Simulation summary

[DFT (r2SCAN)] Ba2Ta2O7 in Imma, no. 74: calculated E_gap = 3.48 eV
[r2SCAN+rVV10] Cu16Cd7FeSn8Te16S16 in Fmm2, no. 42: shear elastic modulus = 22 GPa, E-modulus = 58 GPa